Computed values

one Al adatom on the Cu(100) surface biaxially compressed by 3% / transition-state theory on r2SCAN+rVV10 (remark: not checked against measurements) / adatom hop rate per path along the easy diffusion direction at 25 °C: 8400 s⁻¹ / adatom hop rate per path along the easy diffusion direction at 100 °C: 510000 s⁻¹ / adatom hop rate per path along the easy diffusion direction at 250 °C: 5.5e+07 s⁻¹ / adatom hop rate per path along the easy diffusion direction at 400 °C: 7.4e+08 s⁻¹
Na adatom on Mo(100) / transition-state theory on PBEsol (remark: the same calculation in r2SCAN+rVV10 missed its lab check on barriers) / adatom hop rate per path along the easy diffusion direction at 25 °C: 1.9e+10 s⁻¹ / adatom hop rate per path along the easy diffusion direction at 100 °C: 4.7e+10 s⁻¹
Cr adatom on Rh(110) / transition-state theory on RPBE with PBEsol's prefactor (remark: the same calculation in r2SCAN+rVV10 missed its lab check on barriers) / adatom hop rate per path along the easy diffusion direction at 25 °C: 3.2e+08 s⁻¹ / adatom hop rate per path along the easy diffusion direction at 100 °C: 1.7e+09 s⁻¹ / adatom hop rate per path along the easy diffusion direction at 250 °C: 1.1e+10 s⁻¹ / adatom hop rate per path along the easy diffusion direction at 400 °C: 3.2e+10 s⁻¹
Ag adatom on Au(100) / transition-state theory on r2SCAN+rVV10 (remark: this method missed its lab check on barriers) / adatom hop rate per path along the easy diffusion direction at 25 °C: 150 s⁻¹ / adatom hop rate per path along the easy diffusion direction at 100 °C: 17000 s⁻¹ / adatom hop rate per path along the easy diffusion direction at 250 °C: 3.8e+06 s⁻¹ / adatom hop rate per path along the easy diffusion direction at 400 °C: 7.7e+07 s⁻¹